{"formula": "non-crystalline AlN", "case": "reaction Al-N + HBr → Al-Br + H-N of one molecule with one Al-N bond, at one 1.9 Å bond picked as typical, with the attacked Al bonded to 4 N, and the leaving N to 4 Al at angles of 112°, 116° and 121° to the bond, in the product", "xc": "r2SCAN+rVV10", "remark": "a learned potential made the glass; other bonds change too; the molecule falls apart with no barrier; the attacked bond doesn't fully break", "distance from the attacked Al to the leaving N [Å]": 1.91, "distance from the attacked Al to the molecule's Br [Å]": 2.76, "distance from the molecule's Br to the transferred H [Å]": 2.24, "distance from the leaving N to the transferred H [Å]": 1.03}